When the H_i defect in monoclinic Ga2O3 (defect charge of +1) is calculated with PBEsol, the distance between H and its 2 nearest O neighbours is 1.21 Å and the distance between H and its 4 nearest Ga neighbours is 2.43 Å.